## a shorted capacitor of wurtzite AlN (0001) between Pt(111) electrodes, 8 cation planes thick, fcc Pt strained to fit the film, abrupt single-domain model, with 1 N removed and 1 O added for each outermost cation at its top interface, polarized toward the top interface
RPBE on r²SCAN+rVV10 geometries results
remark: not checked against measurements; an electrode reconstructed; an electrode reconstructed in the reference capacitor
Φn(top interface) − Φn(stoichiometric top interface): -2.46 eV

## metal-ferroelectric-metal stack of (001)-oriented P4mm PbTiO3 and Pt(001) electrodes at zero bias, 17 cation planes thick, ending in TiO2, fcc Pt strained to fit the film, abrupt single-domain model, with Al in place of all the outermost cations at its top interface, polarized toward the top interface
LDA on r²SCAN+rVV10 geometries results
remark: not checked against measurements; carriers spilled into the film in r2SCAN+rVV10, so barriers and fields reflect a pinned band edge, not the interface
Φn(top interface) − Φn(stoichiometric top interface): -0.28 eV

## (001)-oriented polar orthorhombic Hf0.5Zr0.5O2 (space group Pca2_1) between short-circuited nitrogen-terminated TiN(111) electrodes, 8 cation planes thick, ordered alloy, rock-salt TiN strained to fit the film, abrupt single-domain model, polarization counted from cubic fluorite, with 1 O added for each outermost cation at its top interface, polarized toward the top interface
TASK on r²SCAN+rVV10 geometries results
remark: not checked against measurements; an electrode reconstructed; an electrode reconstructed in the reference capacitor
Φn(top interface) − Φn(stoichiometric top interface): -2.12 eV

## (0001)-oriented wurtzite Al0.67Sc0.33N between shorted (110)-oriented molybdenum electrodes, 8 cation planes thick, ordered alloy with zigzag chains of the rarer cation, bcc Mo strained to fit the film, abrupt single-domain model, with 1/3 N removed for each outermost cation at its top interface, polarized toward the top interface
r²SCAN+rVV10 results
remark: not checked against measurements
Φn(top interface) − Φn(stoichiometric top interface): -0.40 eV

## (001)-oriented polar orthorhombic HfO2 (space group Pca2_1) between short-circuited titanium-terminated TiN(111) electrodes, 8 cation planes thick, rock-salt TiN strained to fit the film, abrupt single-domain model, polarization counted from cubic fluorite, with 1/2 O removed and 1/2 F added for each outermost cation at its top interface, polarized away from the top interface
TASK on r²SCAN+rVV10 geometries results
remark: not checked against measurements
Φn(top interface) − Φn(stoichiometric top interface): 0.19 eV

## metal-ferroelectric-metal stack of (001)-oriented P4mm BaTiO3 and Pt(001) electrodes at zero bias, 17 cation planes thick, ending in BaO, fcc Pt strained to fit the film, abrupt single-domain model, with Ca in place of all the outermost cations at its top interface, polarized away from the top interface, reached by spontaneous reversal from the opposite polarity
r²SCAN+rVV10 results
remark: not checked against measurements
shift of the top interface's electron barrier from the stoichiometric interface's (with the stoichiometric capacitor polarized the opposite way): -0.13 eV

## metal-ferroelectric-metal stack of (111)-oriented Pca2_1 Hf0.5Zr0.5O2 and Ir(111) electrodes at zero bias, 6 cation planes thick, ordered alloy, fcc Ir strained to fit the film, abrupt single-domain model, polarization counted from cubic fluorite, with 1/2 O added for each outermost cation at its top interface, polarized toward the top interface
PBEsol on r²SCAN+rVV10 geometries results
remark: not checked against measurements
Φn(top interface) − Φn(stoichiometric top interface): 0.31 eV

## short-circuited CoSi2(001)/Hf0.5Zr0.5O2(001)/CoSi2(001) capacitor with a ferroelectric Pca2_1 film and Si-terminated electrodes, 8 cation planes thick, ordered alloy, fluorite-type CoSi2 strained to fit the film, abrupt single-domain model, polarization counted from cubic fluorite, with 1/2 O added for each outermost cation at its top interface, polarized away from the top interface
r²SCAN+rVV10 results
remark: not checked against measurements; the electrode is strained by up to 5.1%
Φn(top interface) − Φn(stoichiometric top interface): 1.02 eV

## (001)-oriented polar orthorhombic Hf0.5Zr0.5O2 (space group Pca2_1) between short-circuited (110)-oriented molybdenum electrodes, 8 cation planes thick, ordered alloy, bcc Mo strained to fit the film, abrupt single-domain model, polarization counted from cubic fluorite, with 1/2 N added for each outermost cation at its top interface, polarized toward the top interface
LDA on r²SCAN+rVV10 geometries results
remark: not checked against measurements
Φn(top interface) − Φn(stoichiometric top interface): 0.22 eV

## metal-ferroelectric-metal stack of (111)-oriented Pca2_1 Hf0.5Zr0.5O2 and Pt(111) electrodes at zero bias, 6 cation planes thick, ordered alloy, fcc Pt strained to fit the film, abrupt single-domain model, polarization counted from cubic fluorite, with 1/2 N added for each outermost cation at its top interface, polarized toward the top interface
RPBE on r²SCAN+rVV10 geometries results
remark: not checked against measurements; an electrode reconstructed; an electrode reconstructed in the reference capacitor
Φn(top interface) − Φn(stoichiometric top interface): -0.28 eV

## (001)-oriented polar orthorhombic HfO2 (space group Pca2_1) between short-circuited (110)-oriented tungsten electrodes, 8 cation planes thick, bcc W strained to fit the film, abrupt single-domain model, polarization counted from cubic fluorite, with 1 O added for each outermost cation at its top interface, polarized away from the top interface
LDA on r²SCAN+rVV10 geometries results
remark: not checked against measurements
Φn(top interface) − Φn(stoichiometric top interface): 0.22 eV

## metal-ferroelectric-metal stack of (111)-oriented Pca2_1 Hf0.5Zr0.5O2 and Rh(111) electrodes at zero bias, 6 cation planes thick, ordered alloy, fcc Rh strained to fit the film, abrupt single-domain model, polarization counted from cubic fluorite, with 1/2 H added for each outermost cation at its top interface, polarized toward the top interface
PBEsol on r²SCAN+rVV10 geometries results
remark: not checked against measurements
Φn(top interface) − Φn(stoichiometric top interface): 0.01 eV